First-principles data

When an ultrathin sheet of monoclinic W3TaS8 (space group Cm) (1L) is calculated with PBE+D3(BJ), the density of states within about 0.2 eV of the Fermi level is 0.300 states/eV per atom. When tetragonal Ru3NbTa2(110) (space group P4/mmm) (thickness t = 6.4 Å) is calculated with GGA-PBE, the density of states within about 0.2 eV of the Fermi level is 0.745 states/eV per atom. When orthorhombic TiHfGe2Si2(110) (space group F222) (thickness t = 8.7 Å) is calculated with GGA-PBE, the density of states within about 0.2 eV of the Fermi level is 0.599 states/eV per atom. When tetragonal TiTaC2(110) (space group P4/mmm) (thickness t = 4.4 Å) is calculated with revPBE, the density of states within about 0.2 eV of the Fermi level is 0.352 states/eV per atom. When hexagonal CoW(11-20) (space group P-6m2) (thickness t = 5.4 Å) is calculated with RPBE, the density of states within about 0.2 eV of the Fermi level is 1.090 states/eV per atom, the spin polarisation near the Fermi level is -4.62 % and the largest spin moment on one atom is 0.841 μB. When hexagonal Al6ThLu(11-20) (space group P-6m2) (thickness t = 15.7 Å) is calculated with r²SCAN, the density of states within about 0.2 eV of the Fermi level is 0.414 states/eV per atom. When bcc gold(001) (thickness t = 5.0 Å) is calculated with PW91, the density of states within about 0.2 eV of the Fermi level is 0.276 states/eV per atom. When tetragonal NiCo2Si6 (space group I4/mmm) is calculated with GGA-PBEsol, the density of states within about 0.2 eV of the Fermi level is 0.241 states/eV per atom. When a film with its surfaces parallel to the (100) planes of WNbO4 (~10 Å thick ({110} of the parent tetragonal lattice), outermost O replaced by Se) is calculated with GGA-PBEsol, the density of states within about 0.2 eV of the Fermi level is 0.512 states/eV per atom. When the (110) surface of MoCrAl (space group I4mm) (6.5 Å film) is calculated with GGA-PBE (remark: doubtful), the density of states within about 0.2 eV of the Fermi level is 0.801 states/eV per atom. When tetragonal Zr3Si2(100) (space group P4/mbm) (thickness t = 7.1 Å) is calculated with r²SCAN, the density of states within about 0.2 eV of the Fermi level is 1.018 states/eV per atom. When an ultrathin sheet of monoclinic Ta2PdS3Se3 (space group Cm) (1L) is calculated with DFT-LDA, the density of states within about 0.2 eV of the Fermi level is 0.149 states/eV per atom.